Calculations on a neutral Ti vacancy (site 4 of 5) in Ti12AgZn3 in P4/mmm (32-atom cell) with r²SCAN yield a mean radial displacement of the defect's first coordination shell (positive outward) of -0.033 Å and a greatest distance moved by any host atom of 0.226 Å.
With HSE, we obtain for Ga₄As₃Bi in P4̄3m, #215 a computed band-gap energy of 0.32 eV.
Calculations on a neutral missing Pd atom (v_{Pd}) in PdTe₄ in P1̄, #2 (supercell size: 30 atoms, chemical potential limit: Pd-rich) with MACE-MPA-0 (machine-learned potential) (remark: doubtful: it includes the strain energy of another functional's geometry) yield a formation energy of 1.55 eV.
Calculations on Co-site Fe (Fe_{Co}) in HfTiMoCo in F4̄3m, #216 (1 out of 8) with GGA-PBEsol yield a N(E) within ~0.4 eV of EF of 0.928 states/eV per atom, a spin polarization around the Fermi energy of -7.97 % and a maximum atom-resolved spin moment of 0.805 μB.